DFT results

Compound  Symmetry  System  Method  Remark  Result
CoSi (cobalt monosilicide)  P2$_1$3  B trapped at a vacancy of Co, B coordination: 3 Co + 4 Si  PBEsol on rescaled r2SCAN geometries  not checked against measurements  binding energy of interstitial B to the vacancy (positive if they attract, without zero-point energy) 0.57 eV; binding energy of interstitial B to the vacancy (positive if they attract, with zero-point energy from r2SCAN) 0.62 eV
Ti2AlN  P63/mmc  B trapped at a vacancy of N, B next to 6 Ti  r2SCAN  not checked against measurements  binding energy of interstitial B to the vacancy (positive if they attract, without zero-point energy) 2.83 eV; binding energy of interstitial B to the vacancy (positive if they attract, with zero-point energy) 2.79 eV
RuO$_2$ (ruthenium(IV) oxide)  P4$_2$/mnm  B trapped at a vacancy of Ru, B in 3-fold O coordination  r2SCAN  not checked against measurements; run without spin, though r2SCAN would give the crystal moments  binding energy of interstitial B to the vacancy (positive if they attract, without zero-point energy) 2.86 eV; binding energy of interstitial B to the vacancy (positive if they attract, with zero-point energy) 2.85 eV
Ta$_2$AlC  P6$_3$/mmc  B trapped at a vacancy of Ta, B coordinated by 2 Al and 4 Ta, one Al atom displaced from its own site onto the Ta sublattice  r2SCAN+rVV10 on rescaled r2SCAN geometries  not checked against measurements; the lowest interstitial has a host atom off its site, which may take a high barrier to reach; in the undisturbed crystal it would dissolve less, bind to vacancies more strongly and perhaps move faster; a site further from the vacancy may bind it more  binding energy of interstitial B to the vacancy (positive if they attract, without zero-point energy) 0.17 eV; binding energy of interstitial B to the vacancy (positive if they attract, with zero-point energy from r2SCAN) 0.25 eV
Mo$_3$Si (trimolybdenum silicide)  Pm$\bar{3}$n  B trapped at a vacancy of Mo, B coordination: 2 Si + 6 Mo  PBEsol on rescaled r2SCAN geometries  not checked against measurements  binding energy of interstitial B to the vacancy (positive if they attract, without zero-point energy) 3.50 eV; binding energy of interstitial B to the vacancy (positive if they attract, with zero-point energy from r2SCAN) 3.55 eV
ScAl  Pm-3m  B trapped at a vacancy of Al, B next to 8 Sc and 6 Al  r2SCAN+rVV10 on rescaled r2SCAN geometries  not checked against measurements  binding energy of interstitial B to the vacancy (positive if they attract, without zero-point energy) 0.77 eV; binding energy of interstitial B to the vacancy (positive if they attract, with zero-point energy from r2SCAN) 0.84 eV
TiSi$_2$ (titanium disilicide)  Cmcm  B trapped at a vacancy of Si, lowest in energy of the symmetry-distinct Si sites, B coordination: 2 Si + 6 Ti  RPBE on rescaled r2SCAN geometries  not checked against measurements  binding energy of interstitial B to the vacancy (positive if they attract, without zero-point energy) 2.47 eV; binding energy of interstitial B to the vacancy (positive if they attract, with zero-point energy from r2SCAN) 2.52 eV